With r²SCAN, we obtain for the boron interstitial in monoclinic hafnium dioxide (space group P2$_1$/c) (M$_{tot}$ = 0 μ_B at q = +3, M$_{tot}$ = 1 μ_B at q = +2, metastable state at q = +2) (remark: one charge is never the lowest (negative U); from an extrapolated curve; such values missed their lab check) an energy released on relaxing charge state +2 from the equilibrium geometry of charge state +3 to its own of 0.88 eV and a Huang–Rhys factor in charge state +2, starting from the geometry of charge state +3 of 29.